Computed values

* Si(100) (2×1) reconstructed surface with every dimer atom capped by one H, reaction Si-H* + TiI4 → Si-TiI3* + HI, 1.18 nm² cell, gas at 10 Pa: transition-state theory on optB88-vdW//r2SCAN+rVV10 (remark: r2SCAN+rVV10 missed its lab check on sticking probabilities; with estimated vibrations) log10 k_fwd (k_fwd in s⁻¹, adsorbed reactant) at 250 °C -3.7
* GaN (P63mc) with Te on 2.78% of the N sites (1.2×10²¹ cm⁻³), periodic array of neutral dopants, at the undoped r2SCAN lattice, no spin-orbit coupling: HSE06 on r2SCAN geometries (remark: not checked against measurements) Fermi level relative to the conduction band minimum 1.303 eV
* oxygen-vacancy–nitrogen complex near the interface of an amorphous Al₂O₃ film on amorphous InGaZnO₄, 2.0 Å into the amorphous Al2O3 from interface 2: HISS (remark: one site in one model; a lower structure may be missing; its depth differs with its charge; not checked against measurements) binding energy of N relative to a free N atom (positive if bound), charge state +2 before and after binding 0.87 eV, binding energy of N relative to a free N atom (positive if bound), Fermi level at the VBM of amorphous InGaZnO₄ 1.89 eV, binding energy with respect to atomic N (positive = exothermic binding) at E_F = E_V + E_g/2 of amorphous InGaZnO₄ 0.87 eV
* transition state of the gas-phase reaction Al(CH3CH(CH3)O)(CH3)2 + HOSiH2OSiH2OH → Al(OSiH2OSiH2OH)(CH3CH(CH3)O)(CH3) + CH4, singlet path, step 2 of 2; path: direct proton transfer from the second OH; second reactant: a molecular model of a pair of neighbouring silanols; surface modeled: silica: ωB97X-D3(BJ) imag. freq. (abs. value) 1155 cm-1, bond length d_Al–O of the additional bond between the two reacting species 1.90 Å, Mayer bond order (MBO) of the additional Al–O bond linking the reactants 0.61, sum of Hirshfeld atomic charges Σq over the fragment from reactant 1 0.11 e
* the reaction NH3* → NH2* + H* on Mo(110) precovered with 1.7 PhEt per nm², 1.75 nm² cell, PhEt: ethylbenzene: harmonic transition-state theory on rev-vdW-DF2 (remark: this method missed its lab check on clean surfaces' barriers; the search may have missed a lower arrangement of the layer) log10 of the rate constant of the forward reaction in s⁻¹ at 200 °C 6.9, log10 of the rate constant of the forward reaction in s⁻¹ at 300 °C 7.8, log10 of the rate constant of the forward reaction in s⁻¹ at 400 °C 8.5, log10 k_b (s⁻¹ per site, unit coverages) at 300 °C -0.9
* sinoite (Si₂N₂O), pair made of F incorporated on the O sublattice and the H interstitial, charge -1, spin 1/2, about Cs symmetry, nucleus: H with 2 Si at 1.76 to 1.77 Å, part of the defect, 1.76 Å from the atom with the most spin: HSE06 hybrid DFT (remark: this charge is never the stable one) ¹H isotropic hyperfine coupling constant 262 MHz, ¹H dipolar hyperfine coupling T (A∥ = a_iso + 2T) 3.15 MHz, spin-up minus spin-down electron count in the atom's Voronoi cell 0.193 electrons, s-orbital spin population in the atom's PAW sphere 0.067 electrons
* bare Ru(0001) substrate, ordered monolayer of the thiol C2H6S (R-SH → RS* + ½ H2, R = ethyl), 4.54 molecules per nm², 2 per cell: optB88-vdW on rev-vdW-DF2 geometries (remark: not checked against measurements) energy of reaction per attached molecule starting from the unfunctionalised substrate and the gas (negative if downhill) -2.22 eV
* hydroxyl-covered (0001) face of alpha-Al₂O₃ bearing 15.3 bridged OH groups per square nanometre, N atom (in C8H24N4Ta; bonded to 2 C and Ta; accepting an H bond from O; one of 4 alike) of the adsorbed product of the step O-H* + Ta(NMe2)5 → O-Ta(NMe2)4* + HNMe2, coverage 0.73 per nm²: HSE06 ΔSCF on r2SCAN+rVV10 geometries (remark: its lab check passed, but had no case like this; the product may have lower forms) nitrogen 1s ionisation energy referred to the adsorbate-free surface's vacuum level after calibration against a single measured line 401.79 eV
* electron-induced heterolytic dissociation Ni(CO)₃(N₂) → Ni(CO)₂(N₂)⁻ + CO⁺ in the gas phase: ωB97M-V//ωB97X-D3(BJ) (remark: not checked against measurements; the double hybrid and the other functionals disagree) thermochemical reaction threshold ΔE(0 K) 14.59 eV
* amorphous 1:1:2 indium-gallium-zinc oxide, O atom (bonded to 1 In, 1 Ga and 1 Zn; 3.19 Å from the defect) at an O vacancy holding one H (charge -1; as H on metal; the missing O was bonded to 1 In and 2 Zn; nearest metals Zn at 1.6 Å, Zn at 1.9 Å, In at 2.0 Å, Zn at 3.0 Å and Zn at 3.1 Å): r2SCAN meta-GGA (remark: such values missed their lab check; a learned potential made the glass; it may ionize in a larger cell; metals trap two of the electrons, and in HSE06 such forms are almost never as stable as charge +1) ¹⁷O quadrupolar coupling constant C_Q 4.34 MHz, quadrupolar asymmetry parameter η_Q 0.87
* gas-phase formation of BBr₂Cl and SiH₂BrCl from BBr₃ and SiH₂Cl₂ via ligand exchange: ωB97X-D3(BJ) Δ_rS(298 K, 1 bar) 15.1 J/(mol K), zero-point energy correction to the reaction enthalpy 0.3 kJ mol⁻¹
* adsorbed TaF₄ on ε-TaN(101̄1) (N termination): detailed balance with unit sticking on rev-vdW-DF2 (remark: this method missed its lab check on binding energies) desorption rate constant at 200 °C, log10(k/s⁻¹) -27.8, desorption rate constant at 300 °C, log10(k/s⁻¹) -19.8, desorption rate constant at 400 °C, log10(k/s⁻¹) -14.1
* Ti(CH₃)Cl₃(ads) → Ti(CH₂)Cl₃(ads) + H(ads) on Si-terminated C54-phase TiSi₂(111): r2SCAN+rVV10//rev-vdW-DF2 (remark: this method puts whole depositions too far uphill) ΔE_rxn (species adsorbed separately) 0.08 eV
* gas-phase reaction Zr(iPr)(OMe)3 → Zr(OMe)3 + iPr: a collision-limit estimate on ωB97M(2)//PBE0-D3(BJ) (remark: not checked against measurements) common logarithm of an upper bound on the high-pressure-limit rate constant in s⁻¹ at 200 °C -8.6, common logarithm of an upper bound on the high-pressure-limit rate constant in s⁻¹ at 300 °C -3.5, common logarithm of an upper bound on the high-pressure-limit rate constant in s⁻¹ at 400 °C 0.0
* amorphous InGaZnO₄ cooled from the melt at 270 K/ps, In atom (neighbours O at 2.04, 2.05, 2.11, 2.20 and 2.36 Å; nearest metal Zn at 3.06 Å; 4.36 Å from the defect) at interstitial H (charge 0; as H on metal; nearest metals Zn at 1.8 Å, In at 2.1 Å, In at 2.7 Å, Ga at 3.2 Å and In at 3.5 Å): LAK on r2SCAN geometries (remark: a learned potential made the glass; the structure isn't a minimum in HSE06; the isotropic part lacks core polarization; this form is never the stable one in HSE06) isotropic hyperfine interaction with the indium-115 nucleus -41.4 MHz, smallest-magnitude eigenvalue of the In-115 hyperfine matrix -39.4 MHz, ¹¹⁵In hyperfine coupling tensor principal component (intermediate in magnitude) -42.0 MHz, A_max(¹¹⁵In) (hyperfine principal value of largest magnitude) -42.9 MHz
* gaseous SiCl3(O2CH), name: trichloro(formato)silane: ωB97M-V//ωB97X-D3(BJ) change in cation energy upon geometry optimization from the neutral structure -0.83 eV